First-principles data

At the HSE06 level, an O vacancy with added NH near the interface of amorphous Al2O3 on amorphous InGaZnO4 (6.4 Å into the amorphous InGaZnO4 from interface 1) (remark: one site in one model; the glass itself may hold the carrier; the passivant doesn't stay bonded at the defect; includes a wider rearrangement of the stack; this method missed its lab check) shows a transition level above valence band of amorphous InGaZnO4 (+4/0) of 1.98 eV. At the r2SCAN level, an In atom (neighbours O at 2.10, 2.16, 2.16, 2.27 and 2.36 Å; H at 1.84 Å; nearest metal Ga at 2.85 Å; 1.84 Å from the defect) at an O vacancy holding two H (charge 0; as two H on metals; the missing O was bonded to 3 In and 1 Zn; nearest metals Zn at 2.1 Å, In at 2.2 Å, In at 2.3 Å, In at 2.5 Å and Zn at 3.1 Å) in amorphous In-Ga-Zn oxide (In:Ga:Zn = 4:2:3) (remark: such values missed their lab check, which had only other elements; a learned potential made the glass) shows a quadrupole coupling C_Q of ¹¹⁵In of -260 MHz and a field-gradient asymmetry η of 0.88. According to PBEsol ΔSCF on r2SCAN+rVV10 geometries, a C atom (in C6H18HfN3; bonded to 3 H and N; one of 6 alike) of the adsorbed product of the step N-H* + Hf(NMe2)4 → N-Hf(NMe2)3* + HNMe2 on amorphous Si3N4 with NH2 and NH surface densities of 4.3 and 4.3 nm⁻², respectively (coverage 0.86 per nm²) (remark: its lab check passed, but had no case like this; one small patch, and a learned potential made the glass; the surface is metastable, as it has a lower form; the product may have lower forms) has a core-level C 1s binding energy (from the vacuum level of the adsorbate-free surface, calibrated to one measured line) of 289.90 eV. According to HSE06 on r2SCAN geometries, an O atom (bonded to 3 In and 1 Zn; to 3 In without the defect; 2.59 Å from the defect) at an O vacancy holding one H (charge -1; as H on metal; the missing O was bonded to 2 In and 1 Ga; nearest metals Ga at 1.8 Å, In at 2.2 Å, Zn at 2.7 Å, Ga at 3.0 Å and In at 3.2 Å) in InGaZnO4 in a low-density amorphous state at 4.75 g/cm³ (remark: such values missed their lab check; a learned potential made the glass; it may ionize in a larger cell; metals trap two of the electrons, and in HSE06 such forms are almost never as stable as charge +1) has a quadrupole coupling C_Q of ¹⁷O of -4.77 MHz. According to B3LYP-D4/C-PCM with no outer waters, [Fe(NH2OH)2(H2O)4]²⁺ in aqueous solution (octahedral, quintet, ligand bound by 2 O on N, protonated at amine N ×2; ligand, in any protonation state: hydroxylamine) has a shortest bond length from Fe to the ligand's O on N of 2.041 Å, a longest bond length from Fe to the ligand's O on N of 2.101 Å, a shortest bond length from Fe to water of 2.175 Å and a longest bond length from Fe to water of 2.274 Å. At the r2SCAN+rVV10 level, the reaction O-H* + MoCp2H2 → O-MoH2(C5H5)* + CpH (MoCp2H2 = bis(cyclopentadienyl)dihydridomolybdenum) at a full inhibitor layer of (dimethylamino)trimethylsilane (bound by SiMe3(NMe2) + H* → SiC3H9* + C2H7N; 2.7 per nm²), less one molecule per cell, on amorphous Al2O3 film surface with an areal OH density of 7.2/nm² (1.11 nm² cell) (remark: one patch of a glass that a learned potential made; the slab has a lower form) shows a Bader charge of the reacting O atom at the transition state of -1.32 e, a Bader charge of the reacting H atom at the transition state of 0.38 e, a Bader charge of the reacting Mo atom at the transition state of 1.57 e and a Bader charge of the reacting C atom at the transition state of -0.17 e. At the r2SCAN level, the (110) surface of TaC (tantalum monocarbide) in Fm-3m, #225 (15.8 Å slab, with a stepped cut in a cell of 4.46 × 6.31 Å, for the Ta atom 0.23 Å below the outermost atom) (remark: may depend on the slab's thickness; r2SCAN probably overstates the clean faces' magnetism) shows a Bader charge of 1.81 e and a shortest Ta-C distance of 2.017 Å. At the transition-state theory on HSE06-D3(BJ)//r2SCAN+rVV10 level, the reaction SiH3(g) + H* → SiH4(g) (abstraction by a radical) at a surface Ge atom next to Ge on H-passivated Si(001)-(2×1) (2.36 nm² cell) (remark: r2SCAN+rVV10 missed its lab check on barriers) shows a log10 of the rate constant of crossing the barrier in s⁻¹ (from the adsorbed state, 800 °C) of 11.9. At the r2SCAN level, an In atom (bonded to 5 O; 3.29 Å from the defect) at interstitial H (charge +1; as a hydroxyl; nearest metals Ga at 2.3 Å, Zn at 2.4 Å, Ga at 2.5 Å, Ga at 2.9 Å and In at 3.3 Å) in amorphous In-Ga-Zn oxide (In:Ga:Zn = 2:1:2) (remark: such values missed their lab check, which had only other elements; a learned potential made the glass; includes a lasting rearrangement of the glass) shows a quadrupole coupling C_Q of ¹¹⁵In of 186 MHz and a field-gradient asymmetry η of 0.71. At the r2SCAN+rVV10 level, a 3-layer stack of GaS in AbbA CaaC AbbA stacking (sites lettered from the bottom, anions in capitals) (remark: not checked against measurements) shows a share of the conduction band minimum on layer 2 from the bottom of 58 % and a share of the conduction band minimum on layer 3 from the bottom of 21 %. At the r2SCAN+rVV10 level, GaN (wurtzite), Sc content 25% of cation sites ((0001) film at 0% biaxial strain, one quasi-random Ga36Sc12N48 cell, lowest unconstrained path found for polarization reversal in 48 formula units) shows a volume per cation site (at the transition state) of 24.34 Å³, a c/a ratio (at the transition state) of 1.612 and a theoretical band gap (at the transition state) of 2.57 eV. According to r2SCAN + Kubo-Greenwood on PBEsol geometries, silicon atoms randomly occupying aluminum lattice sites in Al (aluminium) in Fm-3m, #225 (2.9 per 100 lattice sites, atoms at rest, averaged over directions) (remark: not checked against measurements) has a residual resistivity of 2.0 μΩ cm and a residual resistivity per defect concentration of 0.69 μΩ cm per % of sites. At the r2SCAN+rVV10 level, a ferroelectric Pca2_1 Hf0.5Zr0.5O2(111) film sandwiched between N-terminated MoN(0001) electrodes under short-circuit conditions (6 cation planes thick, ordered alloy, NiAs-type MoN strained to fit the film, abrupt single-domain model, polarization counted from cubic fluorite) (remark: this method missed its lab check; the electrode is strained by up to 5.4%; an electrode reconstructed; includes any change in the interface's bonding) shows a change in the electron barrier on polarization switching (pointing away from the electrode minus toward it) of 0.28 eV, a change in the electron barrier on polarization switching (pointing away from the electrode minus toward it, scaled to a thick film) of 0.35 eV and an effective screening length of 0.048 Å. At the CCSD(T)//PBE0-D3(BJ) level, the gas-phase reaction Mg(NiPr2)2 → MgH(NiPr2) + iPrN=CMe2 (remark: not checked against measurements) shows a reaction enthalpy at 298 K of 135.0 kJ/mol. According to r2SCAN, a Ga atom (bonded to 4 O; 3.92 Å from the defect) at interstitial H (charge -1; as a hydroxyl; nearest metals Ga at 2.3 Å, In at 2.4 Å, Ga at 2.6 Å, Zn at 2.6 Å and In at 2.6 Å) in a-InGaZnO (In:Ga:Zn = 1:2:1) (remark: such values missed their lab check; a learned potential made the glass; metals trap two of the electrons, and in HSE06 such forms are almost never as stable as charge +1; includes a lasting rearrangement of the glass) has a quadrupole coupling C_Q of ⁷¹Ga of -19.2 MHz and a field-gradient asymmetry η of 0.80. At the binary-encounter-Bethe (BEB) theory on Hartree-Fock orbitals with an ωB97M-V threshold level, gaseous Ta(NMe2)3 (name: tris(dimethylamido)tantalum) (remark: not checked against measurements; Hartree-Fock's electronic state may differ from DFT's) shows an electron-impact ionization rate coefficient (Maxwellian electrons, kT = 2 eV) of 4.9e-15 m³/s, an electron-impact ionization rate coefficient (Maxwellian electrons, kT = 3 eV) of 1.8e-14 m³/s, an electron-impact ionization rate coefficient (Maxwellian electrons, kT = 5 eV) of 6.4e-14 m³/s and an electron-impact ionization rate coefficient (Maxwellian electrons, kT = 10 eV) of 2.4e-13 m³/s.